DFT results

| Crystal | Case | Theory | Remark | Result |
|---|---|---|---|---|
| Pt$_{2}$(CO)$_{2}$Cl$_{4}$(s) | molecular crystal, space group P42/m, 2 formula units per primitive cell | rev-vdW-DF2 | this method missed its lab check on differences between like compounds; melting and decomposition are ignored; this method overstates metal-organics' vapor pressures, on average over tenfold; this functional's sublimation energies depend on the pseudopotentials | log10 of the vapor pressure in Pa (-25 °C) -0.3; log10 of the vapor pressure in Pa (25 °C) 2.5; log10 of the vapor pressure in Pa (75 °C) 4.5; sublimation temperature at a vapor pressure of 1 Torr 290 K |
| solid Bi2(Et)4 | molecular crystal, space group P21/c, 2 formula units per primitive cell | r2SCAN-D4//rev-vdW-DF2 | the same calculation in rev-vdW-DF2 missed its lab check on differences between like compounds; melting and decomposition are ignored; this method overstates metal-organics' vapor pressures, on average over tenfold | log10 of the vapor pressure in Pa (0 °C) 0.3; log10 of the vapor pressure in Pa (25 °C) 1.8; log10 of the vapor pressure in Pa (50 °C) 3.0; log10 of the vapor pressure in Pa (100 °C) 4.9; sublimation temperature at a vapor pressure of 1 Torr 305 K |
| solid Al2(NHtBu)2Cl4 | molecular crystal, space group P21/c, 2 formula units per primitive cell, hypothetical packing copied from the Ga analogue | r2SCAN+rVV10//rev-vdW-DF2 | the same calculation in rev-vdW-DF2 missed its lab check on differences between like compounds; melting and decomposition are ignored; a very soft mode may overstate the entropy and pressure | log10 of the vapor pressure in Pa (100 °C) 0.3 |
| solid Re(C8H7)(CO)3 (C8H7 has SMILES C1=Cc2ccc[c-]2C1) | molecular crystal, space group P-1, 2 formula units per primitive cell | rev-vdW-DF2 | this method missed its lab check on differences between like compounds; melting and decomposition are ignored; this method overstates metal-organics' vapor pressures, on average over tenfold; a very soft mode may overstate the entropy and pressure; this functional's sublimation energies depend on the pseudopotentials | log10 of the vapor pressure in Pa (25 °C) -0.7; log10 of the vapor pressure in Pa (75 °C) 1.8; log10 of the vapor pressure in Pa (125 °C) 3.7; sublimation temperature at a vapor pressure of 1 Torr 355 K |
| solid Gd(C5HMe4)3 (C5HMe4 has SMILES Cc1c(C)c(C)[cH-]c1C) | molecular crystal, space group R-3, 2 formula units per primitive cell, hypothetical packing copied from the Y analogue | PBE0-D4//rev-vdW-DF2 | the same calculation in rev-vdW-DF2 missed its lab check on differences between like compounds; melting and decomposition are ignored; this method overstates metal-organics' vapor pressures, on average over tenfold | log10 of the vapor pressure in Pa (25 °C) -3.6; log10 of the vapor pressure in Pa (200 °C) 4.1; log10 of the vapor pressure in Pa (250 °C) 5.3; log10 of the vapor pressure in Pa (300 °C) 6.3; sublimation temperature at a vapor pressure of 1 Torr 411 K |
| solid Ga2(C11H23NO3)2(Me)2 (C11H23NO3 has SMILES COCCN(CC(C)(C)[O-])CC(C)(C)[O-]) | molecular crystal, space group P-1, 1 formula unit per primitive cell, hypothetical packing copied from the Al analogue | rev-vdW-DF2 | this method missed its lab check on differences between like compounds; melting and decomposition are ignored; this method overstates metal-organics' vapor pressures, on average over tenfold; this functional's sublimation energies depend on the pseudopotentials | log10 of the vapor pressure in Pa (25 °C) -9.0; log10 of the vapor pressure in Pa (175 °C) 0.0; log10 of the vapor pressure in Pa (225 °C) 1.9; log10 of the vapor pressure in Pa (275 °C) 3.4; sublimation temperature at a vapor pressure of 1 Torr 506 K |
| Be$_{4}$(NO$_{3}$)$_{6}$O(s) | molecular crystal, space group P3, 3 formula units per primitive cell | PBE0-D4//rev-vdW-DF2 | the same calculation in rev-vdW-DF2 missed its lab check on differences between like compounds; melting and decomposition are ignored | log10 of the vapor pressure in Pa (25 °C) -0.2; log10 of the vapor pressure in Pa (75 °C) 2.3; log10 of the vapor pressure in Pa (125 °C) 4.2; log10 of the vapor pressure in Pa (175 °C) 5.7; sublimation temperature at a vapor pressure of 1 Torr 344 K |
| solid C7H16BN (SMILES [BH3-][N+]12CCC(CC1)CC2) | molecular crystal, space group P213, 4 formula units per primitive cell | r2SCAN+rVV10//rev-vdW-DF2 | the same calculation in rev-vdW-DF2 missed its lab check on differences between like compounds; melting and decomposition are ignored | log10 of the vapor pressure in Pa (25 °C) -1.5; log10 of the vapor pressure in Pa (75 °C) 0.8; log10 of the vapor pressure in Pa (125 °C) 2.5; log10 of the vapor pressure in Pa (175 °C) 3.8; sublimation temperature at a vapor pressure of 1 Torr 385 K |
| solid Hg(SiMe3)2 | molecular crystal, space group Ccce, 4 formula units per primitive cell | PBE0-D4//rev-vdW-DF2 | the same calculation in rev-vdW-DF2 missed its lab check on differences between like compounds; melting and decomposition are ignored; this method overstates metal-organics' vapor pressures, on average over tenfold; a very soft mode may overstate the entropy and pressure | log10 of the vapor pressure in Pa (25 °C) 1.2; log10 of the vapor pressure in Pa (75 °C) 3.3; log10 of the vapor pressure in Pa (125 °C) 4.8; sublimation temperature at a vapor pressure of 1 Torr 319 K |
| solid Hf(C9H19O4Si2)2(OSiMe3)2 (C9H19O4Si2 has SMILES C[Si](C)(C)OC(=O)C=C([O-])O[Si](C)(C)C) | molecular crystal, space group C2/c, 2 formula units per primitive cell, hypothetical packing copied from the Zr analogue | PBE0-D4//rev-vdW-DF2 | the same calculation in rev-vdW-DF2 missed its lab check on differences between like compounds; melting and decomposition are ignored; this method overstates metal-organics' vapor pressures, on average over tenfold | log10 of the vapor pressure in Pa (25 °C) -3.3; log10 of the vapor pressure in Pa (100 °C) 1.9; log10 of the vapor pressure in Pa (150 °C) 4.3; log10 of the vapor pressure in Pa (200 °C) 6.2; sublimation temperature at a vapor pressure of 1 Torr 378 K |
| solid C2H9B3Cl2N4 (SMILES CN(C)B1NB(Cl)NB(Cl)N1) | molecular crystal, space group P-1, 4 formula units per primitive cell | r2SCAN+rVV10//rev-vdW-DF2 | the same calculation in rev-vdW-DF2 missed its lab check on differences between like compounds; melting and decomposition are ignored; a very soft mode may overstate the entropy and pressure | log10 of the vapor pressure in Pa (25 °C) -1.4; log10 of the vapor pressure in Pa (50 °C) -0.1; log10 of the vapor pressure in Pa (100 °C) 2.0; log10 of the vapor pressure in Pa (150 °C) 3.6; sublimation temperature at a vapor pressure of 1 Torr 376 K |
| solid Ti(C5H4tBu)(C5H7N2)Cl2 (C5H7N2 has SMILES Cc1cc(C)[n-]n1) | molecular crystal, space group P-1, 2 formula units per primitive cell | r2SCAN-D4//rev-vdW-DF2 | the same calculation in rev-vdW-DF2 missed its lab check on differences between like compounds; melting and decomposition are ignored; this method overstates metal-organics' vapor pressures, on average over tenfold | log10 of the vapor pressure in Pa (25 °C) -1.5; log10 of the vapor pressure in Pa (100 °C) 2.4; log10 of the vapor pressure in Pa (150 °C) 4.2; log10 of the vapor pressure in Pa (200 °C) 5.6; sublimation temperature at a vapor pressure of 1 Torr 367 K |
| solid Ga2(NHtBu)2Cl4 | molecular crystal, space group P21/c, 2 formula units per primitive cell | r2SCAN+rVV10//rev-vdW-DF2 | the same calculation in rev-vdW-DF2 missed its lab check on differences between like compounds; melting and decomposition are ignored; a very soft mode may overstate the entropy and pressure | log10 of the vapor pressure in Pa (100 °C) -0.3 |
| solid Pt(C8H8F6NO2)2 (C8H8F6NO2 has SMILES COCCN=C(C=C([O-])C(F)(F)F)C(F)(F)F) | molecular crystal, space group P-1, 2 formula units per primitive cell, hypothetical packing copied from the Pd analogue, an ordered model of a disordered crystal | r2SCAN+rVV10//rev-vdW-DF2 | the same calculation in rev-vdW-DF2 missed its lab check on differences between like compounds; melting and decomposition are ignored | log10 of the vapor pressure in Pa (25 °C) -9.0; log10 of the vapor pressure in Pa (75 °C) -4.9; log10 of the vapor pressure in Pa (125 °C) -1.9; log10 of the vapor pressure in Pa (175 °C) 0.5; sublimation temperature at a vapor pressure of 1 Torr 491 K |
| solid Cr(C10H9)2 (C10H9 has SMILES Cc1cc2cccc[c-]2c1) | molecular crystal, space group P21/c, 2 formula units per primitive cell | r2SCAN-D4//rev-vdW-DF2 | the same calculation in rev-vdW-DF2 missed its lab check on differences between like compounds; melting and decomposition are ignored; this method overstates metal-organics' vapor pressures, on average over tenfold | log10 of the vapor pressure in Pa (25 °C) -2.3; log10 of the vapor pressure in Pa (100 °C) 1.5; log10 of the vapor pressure in Pa (150 °C) 3.3; log10 of the vapor pressure in Pa (200 °C) 4.7; sublimation temperature at a vapor pressure of 1 Torr 389 K |
| solid Ba(C11H21N2)2 (C11H21N2 has SMILES CC(=CC(C)=NC(C)C)[N-]C(C)C) | molecular crystal, space group C2/c, 2 formula units per primitive cell, hypothetical packing copied from the Sr analogue | rev-vdW-DF2 | this method missed its lab check on differences between like compounds; melting and decomposition are ignored; this method overstates metal-organics' vapor pressures, on average over tenfold; a very soft mode may overstate the entropy and pressure; this functional's sublimation energies depend on the pseudopotentials | log10 of the vapor pressure in Pa (25 °C) -6.1; log10 of the vapor pressure in Pa (125 °C) 0.4; log10 of the vapor pressure in Pa (175 °C) 2.5; log10 of the vapor pressure in Pa (225 °C) 4.2; sublimation temperature at a vapor pressure of 1 Torr 438 K |